First-principles data

Compound; Case; Theory; Remark; Result
the aqueous cleavage of the Si-N bond of Si(OPO(OH)2)(OH)2-NHSiH3 (a cluster model of nitride in phosphoric acid) by H3PO4 with H3O⁺; 3 further explicit waters, etchant at 1 mol/L, its parts already together, associative path; PBE0-D3(BJ)/SMD//B3LYP-D4; "this method missed its lab check; ωB97M-V's Si-N barriers are far below those from measured etch rates"; "Gibbs energy barrier at 25 °C (largest rise from the reactants or any minimum reached first) 27.9 kJ/mol; log10 of the Eyring rate per bond in s⁻¹ (25 °C, 1 mol/L of preassociated etchant) 7.9"
aqueous oxidation of the Si-H bond of Si-H on the dimer of a nine-atom cage cut from Si(100) and capped with H (a cluster model of silicon) by H2O2 with HF; one-step oxidation mechanism, with 3 additional explicit waters, etchant as a preformed complex at 1 M; r2SCAN-D4/SMD//B3LYP-D4; this method missed its lab check; "Gibbs energy barrier at 25 °C (largest rise from the reactants or any minimum reached first) 97.2 kJ/mol; log10 of the Eyring rate per bond in s⁻¹ (25 °C, 1 mol/L of preassociated etchant) -4.2"
Ge–O bond cleavage in Ge(OGeH3)2(OH)-OGeH3 (a cluster model of GeO2) by H2O2 in aqueous solution with the reagent's O–O bond left intact; with 3 extra explicit water molecules and 1 M etchant, via an associative route; ωB97M-V/C-PCM//B3LYP-D4; this method missed its lab check; "Gibbs energy barrier at 25 °C (largest rise from the reactants or any minimum reached first) 68.5 kJ/mol; log10 of the Eyring rate per bond in s⁻¹ (25 °C, 1 mol/L of etchant) 0.8"
GeH2(OH)-GeH3 + F⁻ + NH4⁺ in water, Ge-Ge bond cleavage (cluster model of germanium); 3 extra explicit H2O, [preassociated etchant] = 1 M, associative mechanism; r2SCAN-D4/SMD//B3LYP-D4; "this method missed its lab check; ωB97M-V's barriers for Ge and SiGe are far above those from measured etch rates"; "Gibbs energy barrier at 25 °C (largest rise from the reactants or any minimum reached first) 117.6 kJ/mol; log10 of the Eyring rate per bond in s⁻¹ (25 °C, 1 mol/L of preassociated etchant) -7.8"